Calculated properties

- Hf<sub>4</sub>BC<sub>3</sub> (No. 221), uniaxial [111] strain of +2.4%: LDA density of states N(E) averaged over approximately E<sub>F</sub> ± 0.2 eV 0.260 states/eV per atom, strain-induced change in total energy 7.686 meV/atom, uniaxial normal stress (compression negative) 8.826 GPa
- MgSn4Te5 (I4/m): PBEsol bulk modulus K 47 GPa
- chromium tantalum niobium silicide CrTa<sub>4</sub>NbSi<sub>6</sub> (No. 10): r2SCAN+rVV10 volume 16.6 Å³ per atom
- Ta-W-Cr compound TaW<sub>4</sub>Cr<sub>4</sub> (No. 139): r²SCAN calculated energy gap 0.00 eV
- La<sub>4</sub>GePTe<sub>2</sub> (No. 65): SOGGA calculated energy gap 0.00 eV
- yttrium platinum germanide YPt<sub>2</sub>Ge<sub>2</sub> (No. 129), under 12 GPa: WC density of states N(E) averaged over approximately E<sub>F</sub> ± 0.2 eV 0.408 states/eV per atom
- Pd-Ag-Zn-Cd compound Pd<sub>4</sub>Ag<sub>2</sub>ZnCd (No. 123): PET-MAD-S 1.6 (machine-learned potential) bulk modulus K 125 GPa
- MoSbF<sub>6</sub> (No. 148), lattice parameters set to MoBiF<sub>6</sub> values: r2SCAN50 total magnetic moment per atom 0.38 Bohr magnetons per atom
- Fe-Co-Pt compound Fe<sub>2</sub>Co<sub>7</sub>Pt<sub>3</sub> (No. 8), -3% equibiaxial strain in (001): PBEsol maximum first-shell bond length around cobalt 2.794 angstrom, strain perpendicular to the (001) plane 2.408 %
- MgHgS2 (Cm), -1% biaxial strain in the (001) plane: r2SCANh calculated energy gap 2.06 eV
- GdBi2O4Cl (P4/mmm), -2% biaxial strain in the (001) plane: AM05+U total magnetic moment per atom 0.88 Bohr magnetons per atom
- W<sub>2</sub>ZrSeS<sub>5</sub> (No. 8), lattice parameters set to ZrHf<sub>2</sub>SeS<sub>5</sub> values: r2SCAN+rVV10 density of states N(E) averaged over approximately E<sub>F</sub> ± 0.2 eV 0.700 states/eV per atom
- Pt2SiGe2 (R3m): PET-OMAD-S (machine-learned potential) lowest ω<sub>opt</sub>(Γ) (< 0 if imaginary) 14.10 cm^-1
- nickel germanide NiGe (No. 123), lattice parameters set to NiSi values: CHGNet 0.3.0 (machine-learned potential) bulk modulus K 401 GPa
- Y-Co-Ir-Rh compound Y<sub>2</sub>CoIr<sub>2</sub>Rh (No. 12): MACE-MPA-0 (machine-learned potential) volume 17.6 Å³ per atom
- Ta6FeBi2 (P-62m): MACE-MPA-0 (machine-learned potential) (remark: without LO-TO splitting) highest optical phonon frequency at Γ 171 cm^-1
- LiAs3O8 (C2/m): mBEEF (remark: doubtful: it relaxed to a cell whose proportions differ from the given one's by over 8%) volume 12.6 Å³ per atom
- TiPd3SiGe (P-6m2): mBEEF density of states N(E) averaged over approximately E<sub>F</sub> ± 0.2 eV 0.578 states/eV per atom
- In<sub>2</sub>Al<sub>3</sub>P<sub>2</sub>Sb<sub>3</sub> (No. 8): PET-OMat-S (machine-learned potential) (remark: without LO-TO splitting) highest optical phonon frequency at Γ 401 cm^-1
- silver selenide Ag<sub>2</sub>Se (No. 63): PBEsol electron effective mass 0.19 mₑ [observed: Ag2Se (P212121): electron mass 0.1 m_e (in equilibrium with selenium)]
- Heusler AlNi<sub>2</sub>Cr: PBEsol total magnetic moment per atom 0.77 Bohr magnetons per atom
- Cs3K2AuBi2 (R-3m): r²SCAN a-axis lattice constant 6.330 angstrom, cell length c 29.99 angstrom, D<sub>calc</sub> 5.228 g cm⁻³, average nearest-neighbor distance ⟨d<sub>NN</sub>⟩ 3.388 angstrom, shortest Cs–neighbor distance in the first coordination shell 3.751 angstrom, maximum first-shell bond length around cesium 4.541 angstrom
- Cr2VNb2N5 (P1), P1 order: r²SCAN (remark: doubtful) D<sub>calc</sub> 6.968 g cm⁻³, average nearest-neighbor distance ⟨d<sub>NN</sub>⟩ 2.059 angstrom, a-axis lattice constant 5.223 angstrom, unit cell dimension b 6.041 angstrom, cell length c 6.824 angstrom
- AuCs<sub>5</sub>O<sub>2</sub>S (No. 123): B1WC onset of the high-absorption region (α ≥ 10/μm) 3.714 eV, reflectance at 589 nm 9.243 %, real refractive index (589 nm) 1.874, Im(ñ) at 589 nm 0.000, real refractive index (193 nm) 1.749, Im(ñ) at 193 nm 0.942
- GaKC<sub>2</sub>O<sub>6</sub> (No. 148): MN15 calculated energy gap 8.21 eV
- Sr2CoNbO6 (Fm-3m): PBEsol VRH shear modulus G 109.7 GPa, E<sub>VRH</sub> 275.7 GPa, elastic modulus C<sub>11</sub> 356.4 GPa, elastic modulus C<sub>12</sub> 105.4 GPa, elastic modulus C<sub>44</sub> 100.2 GPa
- Bi2In2Sb2Te9 (C2/m): HSE06+D3(BJ) calculated lowest direct bandgap 0.617 eV
- NaBaCdSb (P4/nmm): WC calculated energy gap 0.00 eV
- Hf3Mn2Pd (P4/mmm): PBEsol density of states N(E) averaged over approximately E<sub>F</sub> ± 0.2 eV 0.563 states/eV per atom
- ScMg<sub>2</sub>SbN<sub>4</sub> (No. 31): PBEsol volume 13.6 Å³ per atom
- Ga<sub>2</sub>MgSe<sub>2</sub>S<sub>2</sub> (No. 5): DD-r2SCANH calculated energy gap 3.08 eV
- CaSrNI (No. 164): DD-PBE0 calculated lowest direct bandgap 3.318 eV